Relaxed structures from a DFT study of these cases:
- a Ge dangling bond (backed by three Ge) with added OH near the interface of Al2O3 on Ge(001)
- a Ge dangling bond (backed by three Ge) near the interface of Al2O3 on Ge(001)

They can include metastable forms and reference structures, such as a clean host or a free molecule. Learned potentials proposed many of the starting structures, and made any amorphous part.

A periodic cell (Al52Ge96H4O91), relaxed in HSE06:
243
Lattice="11.3521 0 0 0 11.3521 0 0.9681 0.4424 29.8057" pbc="T T T"
O 8.56 8.732 0.086
Ge 2.075 1.968 0.528
Ge 4.39 4.225 0.5
Ge 5.017 10.566 0.483
Ge 7.492 1.415 0.708
Ge 10.6 4.874 0.755
Ge 1.079 6.543 0.814
Ge 7.476 7.457 0.836
Ge 9.903 9.716 0.864
Ge 3.348 0.323 1.927
Ge 5.978 2.928 1.936
Ge 0.309 3.031 1.94
Ge 3.075 5.736 1.973
Ge 5.849 8.795 2.018
Ge 8.846 5.853 2.117
Ge 0.249 8.473 2.084
Ge 8.785 0.053 2.21
Ge 1.757 10.117 3.248
Ge 10.293 1.547 3.41
Ge 7.338 4.404 3.392
Ge 4.471 7.245 3.357
Ge 4.64 1.593 3.534
Ge 1.758 4.306 3.49
Ge 10.189 7.231 3.636
Ge 7.345 9.999 3.579
Ge 0.36 0.123 4.809
Ge 8.8 2.963 4.804
Ge 5.929 5.841 4.81
Ge 3.082 8.671 4.79
Ge 3.156 2.94 4.935
Ge 0.306 5.739 4.897
Ge 5.978 0.121 4.951
Ge 8.771 8.633 5.007
Ge 1.729 1.507 6.32
Ge 7.417 1.558 6.311
Ge 10.209 4.344 6.288
Ge 4.55 4.42 6.291
Ge 1.692 7.232 6.269
Ge 7.337 7.185 6.338
Ge 4.509 10.033 6.284
Ge 10.249 10.094 6.288
Ge 8.83 0.134 7.731
Ge 0.272 2.932 7.712
Ge 5.961 2.978 7.702
Ge 3.116 5.82 7.705
Ge 8.786 5.755 7.712
Ge 0.264 8.627 7.705
Ge 5.926 8.632 7.725
Ge 3.118 11.429 7.736
Ge 4.559 1.513 9.123
Ge 1.698 4.37 9.128
Ge 7.375 4.363 9.147
Ge 4.514 7.222 9.147
Ge 10.191 7.193 9.135
Ge 1.669 10.032 9.141
Ge 7.376 10.05 9.136
Ge 10.226 1.538 9.169
Ge 3.091 2.886 10.534
Ge 5.953 5.806 10.531
Ge 3.087 8.634 10.55
Ge 8.763 2.923 10.562
Ge 11.625 5.785 10.564
Ge 8.757 8.594 10.568
Ge 5.989 11.486 10.584
Ge 11.626 11.45 10.575
Ge 4.554 4.316 11.872
Ge 10.184 4.332 11.949
Ge 4.501 10.066 11.943
Ge 1.705 1.466 12.037
Ge 1.675 7.246 11.992
Ge 7.31 7.207 12.026
Ge 10.162 10.054 11.964
Ge 7.407 1.528 12.072
Ge 3.139 5.721 13.243
Ge 11.526 2.838 13.385
Ge 5.956 3.015 13.407
Ge 8.752 5.721 13.365
Ge 5.853 8.687 13.411
Ge 11.616 8.729 13.404
Ge 3.184 11.435 13.496
Ge 8.803 11.401 13.506
Ge 1.667 4.324 14.595
Ge 4.464 7.113 14.732
Ge 10.118 7.276 14.664
Ge 4.675 1.526 14.892
Ge 7.489 4.226 14.911
Ge 7.189 10.135 14.916
Ge 10.26 1.427 15.019
Ge 1.711 10.061 14.973
Ge 11.612 5.822 15.848
Ge 2.937 2.803 16.015
Ge 6.278 6.018 16.024
Ge 8.542 8.53 16.068
Ge 8.297 2.246 16.227
Ge 2.741 8.159 16.181
Ge 0.613 0.338 16.566
Ge 6.212 0.484 16.563
O 7.489 7.171 16.712
O 1.36 6.976 16.8
H 10.92 5.081 17.003
O 1.719 1.85 17.072
O 4.692 10.702 17.063
H 3.979 11.297 17.316
O 9.223 9.381 17.403
O 3.36 3.639 17.541
O 6.11 3.31 17.55
O 5.648 5.953 17.716
O 3.493 8.45 17.67
O 8.797 2.593 17.933
O 6.558 9.182 18.111
O 11.675 10.985 18.104
Al 4.924 4.359 18.198
O 6.326 0.884 18.401
Al 4.793 9.289 18.443
Al 1.784 3.181 18.573
Al 0.973 6.735 18.605
Al 6.588 7.405 18.564
Al 7.124 2.533 18.772
O 1.709 5.104 18.824
O 11.406 3.06 19.018
Al 8.439 9.301 18.995
O 1.213 8.298 19.201
O 10.742 6.168 19.358
O 8.15 7.536 19.396
Al 11.688 9.757 19.406
Al 9.871 2.201 19.556
O 5.145 7.86 19.582
O 4.468 10.529 19.745
O 4.415 4.72 19.802
O 10.079 9.119 19.89
Al 6.142 11.241 19.902
O 8.16 1.748 20.075
O 6.802 3.694 20.102
Al 11.136 4.553 20.091
O 7.755 10.53 20.057
O 2.515 3 20.192
Al 2.722 4.904 20.333
Al 9.791 7.391 20.357
O 10.268 0.69 20.593
O 9.674 3.718 20.642
O 1.395 10.697 20.664
Al 3.163 10.527 20.995
O 2.965 6.561 21.056
Al 5.611 4.427 21.171
Al 4.533 7.53 21.189
Al 8.418 0.354 21.306
Al 8.105 3.185 21.339
O 1.065 4.924 21.285
O 6.231 0.574 21.531
Al 11.642 0.424 21.632
O 5.618 6.141 21.633
O 8.785 6.924 21.836
O 11.179 7.336 21.757
O 3.466 0.691 21.939
Al 2.703 2.4 21.872
Al 1.409 6.569 21.932
O 3.591 9.039 21.916
O 4.495 3.354 22.058
O 6.324 8.438 22.18
O 0.969 1.885 22.31
Al 7.078 6.861 22.296
O 8.572 1.784 22.43
O 7.232 4.326 22.418
O 8.421 10.413 22.722
Al 5.041 0.724 22.819
Al 10.029 7.097 23.078
O 11.295 10.874 23.136
Al 6.851 9.686 23.248
O 2.555 3.233 23.515
O 1.765 6.617 23.587
O 5.263 10.478 23.615
Al 3.961 9.165 23.669
Al 4.273 3.475 23.82
Al 0.874 2.679 24.037
O 7.381 6.443 24.005
Al 9.774 10.289 23.951
Al 8.827 1.878 24.129
O 4.887 1.835 24.205
Al 7.101 4.59 24.158
O 9.97 8.484 24.171
O 10.381 5.805 24.265
O 10.28 2.887 24.355
O 4.474 7.717 24.416
O 5.268 4.806 24.532
Al 1.091 10.907 24.529
O 7.379 2.77 24.61
O 2.674 10.058 24.59
Al 12.131 5.914 24.732
O 7.13 9.083 24.942
O 9.063 11.643 24.937
O 1.307 1.227 25.044
O 0.827 4.223 25.185
Al 9.949 4.368 25.379
Al 4.885 6.395 25.426
Al 7.651 7.42 25.44
O 11.265 10.058 25.56
O 8.17 4.708 25.708
Al 10.723 8.267 25.932
Al 5.21 1.463 25.955
O 12.034 7.001 26.126
O 6.607 11.718 26.14
Al 3.275 10.152 26.344
O 3.743 0.597 26.39
Al 7.32 3.226 26.36
O 9.064 7.64 26.441
Al 6.457 9.983 26.368
O 6.326 6.871 26.509
O 2.76 3.112 26.644
Al 2.143 1.446 26.725
O 3.754 5.901 26.705
Al 8.431 11.712 26.68
O 5.654 2.961 26.773
O 8.484 2.142 27.019
Al 0.912 3.826 26.96
O 10.448 4.012 27.044
O 2.775 8.524 26.967
O 4.891 9.635 26.994
O 1.732 10.98 27.217
Al 2.147 6.851 27.262
O 7.963 10.001 27.355
Al 11.3 10.582 27.405
O 11.966 2.16 27.506
O 10.026 11.752 27.513
Al 3.45 4.365 27.599
O 10.73 8.928 27.641
Al 10.156 2.26 27.782
O 1.767 5.097 27.853
Al 9.009 8.683 27.966
Al 6.384 6.828 28.31
Al 3.868 8.627 28.45
O 6.255 5.2 28.924
O 7.992 7.49 28.916
H 5.543 10.51 28.94
O 2.639 1.361 29.008
O 2.527 7.337 28.975
Al 2.146 11.052 28.99
O 5.228 7.791 29.085
H 10.988 5.031 29.188
O 11.78 10.802 29.294
O 3.953 3.784 29.37
O 9.656 2.544 29.47
O 3.285 9.923 29.482
O 7.308 0.739 29.744
